Computed values

Compound & Space group & System & Theory & Remark & Result \\
\hline
CuPdZrMg (1 1 0) surface & F-43m & 11.3 Å thin film & HSE06 & - & calculated E$_g$ 0.00 eV \\
Pd$_2$MgSr (11-20) surface & R-3m & 9.0 Å thin film & N12 & - & electron work function 3.17 eV \\
cesium tetraiodomercurate(II) & P2$_1$ & neutral $\mathrm{Cs_{i}}$, calculated in a cell of 28 atoms & HSE06 & doubtful & M$_{tot}$ per cell 1 μB \\
Y3PBi2 & P-3m1 & neutral P vacancy, 24-atom cell & r²SCAN & - & average DOS within approximately ±0.4 eV of the Fermi level 0.275 states/eV per atom \\
6R-CaSi2 & R-3m & - & PBEsol & - & average DOS within approximately ±0.4 eV of the Fermi level 0.195 states/eV per atom \\
Zn$_2$CoTi$_3$ (1 0 1) surface & P4/mmm & 11.5 Å thin film & PBEsol & - & electron work function 3.76 eV \\
Al$_8$CuWTi$_2$ & Amm2 & $\mathrm{Fe_{Al}}$ (next to 8 Al, 1 Cu, 2 Ti and 1 W), sublattice concentration 1/24 & PBEsol & - & average DOS within approximately ±0.4 eV of the Fermi level 0.446 states/eV per atom; DOS spin polarization near E$_F$ -6.97 %; M$_{tot}$ per cell 1.322 μB; maximum atom-resolved spin moment 1.420 μB \\
BiLa$_2$Te & R-3m & $\mathrm{Br_{Te}}$, sublattice concentration 1/7 & BLYP & doubtful: it includes the strain energy of another functional's geometry & substitution energy E$_{sub}$ 0.27 eV \\
2H delafossite silver aluminum oxide & - & aluminum-site vanadium, sublattice concentration 1/8 & PBEsol+SOC & - & M$_{tot}$ per cell 1.984 μB; maximum atom-resolved spin moment 1.690 μB; magnitude of the largest atomic orbital magnetic moment 0.075 μB \\
ZnHg$_2$STe$_2$ & Cm & $\mathrm{Cl_{Te}}$ (site 2 of 4), sublattice concentration 1/12 & SevenNet-0 (machine-learned potential) & - & substitution energy E$_{sub}$ -1.21 eV \\
Pb3Cd3S5Se & P1 & neutral Cd vacancy (site 2 of 3), 24-atom cell, from the pure elements & LDA & doubtful: it includes the strain energy of another functional's geometry & E$_f$ 2.28 eV \\
CuNa$_4$KO$_2$Se & P4/mmm & - & DD-RSH-CAM & - & calculated widest gap in the density of states around E$_F$ 3.923 eV; calculated energy gap between occupied and unoccupied states 3.923 eV \\
Zr$_6$B$_3$N$_2$ & C2/m & - & PBEsol & - & average DOS within approximately ±0.4 eV of the Fermi level 0.453 states/eV per atom \\
CrHgF$_6$ & R-3 & - & HSE06 & - & calculated energy gap between occupied and unoccupied states 2.954 eV; maximum atom-resolved spin moment 1.743 μB \\
Ti$_5$Se$_4$ (1 0 1) surface & I4/m & 6.5 Å thin film & r2SCAN+D3(BJ)-ATM & - & surface energy 1.62 J/m^2 \\
anti-ThCr2Si2-type BiLa$_2$O$_2$ & - & $\mathrm{Na_{La}}$, sublattice concentration 1/10 & HSE06 & - & average DOS within approximately ±0.4 eV of the Fermi level 0.096 states/eV per atom \\
Mn$_3$Rb$_2$O$_4$ & P-1 & $\mathrm{Fe_{Mn}}$ (site 2 of 2), sublattice concentration 1/12 & HSE06 & not the ground state & a-axis lattice constant 6.001 angstrom; lattice parameter b 6.668 angstrom; cell length c 8.513 angstrom; ⟨d$_{NN}$⟩ (dopant site, 4-fold coordination) 2.033 angstrom; ΔV$_{atom}$/V$_{atom}$ -0.627 % \\
Cu$_5$Pt & P4/mmm & - & r2SCAN+SOC & - & mean atomic volume 12.1 Å³/atom \\
BaRh3Ge2 & Imma & neutral Ge vacancy, 36-atom cell & PBEsol & - & average outward movement of the atoms coordinating the defect site -0.091 angstrom; max. displacement of host atoms 0.366 angstrom \\
AlCo$_2$Ti$_2$ & P4/mbm & - & EAM (force field) & doubtful: it relaxed to a cell whose proportions differ from the given one's by over 8% & single-crystal elastic constant C44 53.67 GPa; ν (Hill average) 0.389; v$_L$ (polycrystal) 5.101 km s⁻¹; polycrystalline shear wave velocity 2.176 km s⁻¹; Debye temperature Θ$_D$ from the average sound velocity 293.9 K \\
Sr2CaPd4Sb3 & C222 & - & r²SCAN & - & average DOS within approximately ±0.4 eV of the Fermi level 0.428 states/eV per atom \\
YZnGe & P63/mmc & - & HSE06 & - & average DOS within approximately ±0.4 eV of the Fermi level 0.173 states/eV per atom \\
Mg3Si2 & P43212 & (100) surface, 5.2 Å film & LDA & doubtful: it includes the strain energy of another functional's geometry & surface energy 0.79 J/m^2 \\
Sn$_2$CuLa$_8$ (0 1 0) surface & P-1 & 19.3 Å thin film & PBEsol & - & surface energy 0.96 J/m^2 \\